First-principles data

| formula | space group | case | theory | remark | most favorable charge state for all E$_{F}$ from VBM to CBM [e] |
|---|---|---|---|---|---|
| silicon-I | - | bismuth on a lattice site neighboring nitrogen on a lattice site (Bi$_{\mathrm{Si}}$–N$_{\mathrm{Si}}$) | HSE06 | shallow levels aren't counted | 0 |
| c-indium oxide | - | tin atom occupying an indium lattice site neighboring a tin atom occupying an indium lattice site (Sn$_{\mathrm{In}}$–Sn$_{\mathrm{In}}$) | HSE06 | shallow levels aren't counted | 2 |
| IGZO (InGaZnO$_{4}$) | P2/m | tin atom occupying an indium lattice site neighboring a tin atom occupying an indium lattice site (Sn$_{\mathrm{In}}$–Sn$_{\mathrm{In}}$), long-range-ordered alloy | HSE06 | shallow levels aren't counted | 2 |
| ZB gallium arsenide | - | silicon atom occupying an arsenic lattice site neighboring a tellurium atom occupying an arsenic lattice site (Si$_{\mathrm{As}}$–Te$_{\mathrm{As}}$) | HSE06 | shallow levels aren't counted | 0 |
| zinc-blende SiGe | F-43m | B on Ge's site next to C on Si's site, an ordered alloy | HSE06 | B_Ge–C_Si(-1) can rearrange into a lower defect; shallow levels aren't counted | -1 |
| wurtzite GaN | P63mc | Al on Ga's site | HSE06 | shallow levels aren't counted | 0 |
| wurtzite zinc oxide | - | aluminum atom occupying a zinc lattice site neighboring a gallium atom occupying a zinc lattice site (Al$_{\mathrm{Zn}}$–Ga$_{\mathrm{Zn}}$) | HSE06 | shallow levels aren't counted | 2 |
| alpha-germanium | - | antimony on a lattice site neighboring a fluorine interstitial (Sb$_{\mathrm{Ge}}$–F$_{\mathrm{i}}$) | HSE06 | shallow levels aren't counted | 0 |
| β-Ga2O3 | C2/m | Hf on Ga's site next to Hf on Ga's site | HSE06 | shallow levels aren't counted | 2 |